Ru2MoTaSi2 [No. 25], 1 + 1 superlattice by TPSS → DOS near E<sub>F</sub> (about ±0.4 eV) 0.505 states/eV per atom
Cr3Cu [Pm-3n] by GGA-PBEsol → formation energy per atom 0.22 eV/atom
SrCaRh2O2 [Pmmm], 2 + 2 superlattice by optB88-vdW → DOS near E<sub>F</sub> (about ±0.4 eV) 0.668 states/eV per atom
tetragonal intermetallic V<sub>6</sub>GaNi [P-4m2], 2 + 2 superlattice by PBEsol+DMFT → maximum dynamically screened moment of a d shell in the paramagnetic state 0.368 Bohr magnetons, largest instantaneous d-shell magnetic moment 1.937 Bohr magnetons, quasiparticle mass enhancement factor m*/m<sub>b</sub> 1.374
tetragonal intermetallic FeCo<sub>4</sub>Pd<sub>3</sub> [I4/mmm] by EAM (force field) → K<sub>0</sub> 179 GPa
tetragonal tin sulfide SnS<sub>2</sub> [I-42d] by GGA-PBEsol → atomic volume 27.5 Å³/atom
orthorhombic intermetallic TaVNi<sub>6</sub> [Pmm2], 1 + 1 superlattice by r2SCAN meta-GGA → ρ<sub>calc</sub> 10.56 g/cm³, nearest-neighbor distance averaged over all atoms 2.460 Å, lattice constant a 4.140 Å, b 5.013 Å, unit-cell edge length c 4.427 Å, Ta–neighbour distance averaged over the 12 closest atoms 2.557 Å
rhombohedral CdHgSeS [R-3m], 2 + 2 superlattice by r2SCAN meta-GGA → ρ<sub>calc</sub> 7.989 g/cm³, nearest-neighbor distance averaged over all atoms 2.785 Å, lattice constant a 3.960 Å, unit-cell edge length c 38.94 Å, Se–neighbour distance averaged over the 6 closest atoms 2.842 Å, S–neighbour distance averaged over the 6 closest atoms 2.766 Å
trigonal yttrium copper silver oxide Y<sub>2</sub>CuAgO<sub>4</sub> [P-3m1], 2 + 2 superlattice by HSE06 hybrid DFT → formation energy per atom -2.51 eV/atom
Hf4S2Se5Te [P3m1] by rev-vdW-DF2 → calculated band gap E<sub>g</sub> 0.00 eV
tetragonal intermetallic IrRh<sub>2</sub>Ga<sub>3</sub> [P4/mmm] by DFT-LDA (remark: doubtful: it includes the strain energy of another functional's geometry) → formation energy per atom -0.59 eV/atom
rhombohedral niobium carbide Nb<sub>4</sub>C<sub>3</sub> [R-3m] by r2SCAN meta-GGA → ρ<sub>calc</sub> 7.742 g/cm³, nearest-neighbor distance averaged over all atoms 2.203 Å, lattice constant a 3.152 Å, unit-cell edge length c 30.49 Å, Nb–neighbour distance averaged over the 3 closest atoms 2.205 Å; vs measured: a = 3.14, c = 30.1 Å (laitakarite type)
orthorhombic EuCaMgPAs [Cmc2<sub>1</sub>] by MACE-MPA-0 (machine-learned potential) → G<sub>Hill</sub> 28.46 GPa, isotropic Young's modulus in the Voigt–Reuss–Hill (VRH) scheme 70.99 GPa, maximum phonon frequency at Γ (simulation cell) 303.1 cm-1, isotropic Poisson ratio (VRH) 0.247, longitudinal acoustic velocity (polycrystalline average) 4.468 km s⁻¹, isotropic aggregate V<sub>S</sub> 2.589 km s⁻¹
tetragonal hafnium nickel gold silicide HfNiAuSi<sub>2</sub> [I-4m2] by PET-OMat-S (machine-learned potential) → K<sub>0</sub> 156 GPa
LiMgYAg [F-43m], 1 + 1 superlattice by PET-OMAD-S (machine-learned potential) → K<sub>0</sub> 43 GPa
rhombohedral intermetallic V<sub>3</sub>Cr<sub>3</sub>Sn<sub>2</sub> [R32], 1 + 1 superlattice by r²SCAN-L (remark: doubtful: it includes the strain energy of another functional's geometry) → formation energy per atom 0.09 eV/atom
rhombohedral sodium lithium tantalum oxide NaLiTa<sub>2</sub>O<sub>6</sub> [R3], 2 + 2 superlattice by r2SCAN meta-GGA → formation energy per atom -2.90 eV/atom
tetragonal In<sub>2</sub>AsP [P4/mmm], 3 + 3 superlattice by r2SCAN meta-GGA → DOS near E<sub>F</sub> (about ±0.4 eV) 0.453 states/eV per atom
trigonal scandium indium telluride ScInTe<sub>2</sub> [P-3m1], 3 + 3 superlattice by GGA-PBEsol → DOS near E<sub>F</sub> (about ±0.4 eV) 0.444 states/eV per atom
orthorhombic intermetallic LaTaFeSn<sub>2</sub> [Cmme], 1 + 1 superlattice by SevenNet-l3i5 (machine-learned potential) → atomic volume 22.6 Å³/atom
tetragonal TaMnO<sub>2</sub>F<sub>4</sub> [P4/mmm], 2 + 2 superlattice by r2SCAN meta-GGA (remark: not the ground state) → formation energy per atom -2.75 eV/atom
monoclinic Y<sub>2</sub>Si<sub>3</sub>Ge<sub>3</sub> [C2/m], 2 + 2 superlattice by HSE06 hybrid DFT → calculated band gap E<sub>g</sub> 0.00 eV
orthorhombic intermetallic Ta<sub>5</sub>VPdAu [Pmm2], 1 + 1 superlattice by PET-OMat-S (machine-learned potential) → Debye characteristic temperature from elastic data 266.3 K
orthorhombic intermetallic HfMn<sub>2</sub>Co<sub>2</sub>Zn [Imm2], 1 + 1 superlattice by r2SCAN meta-GGA (remark: not the ground state; doubtful: it relaxed to a cell whose proportions differ from the given one's by over 8%) → formation energy per atom -0.15 eV/atom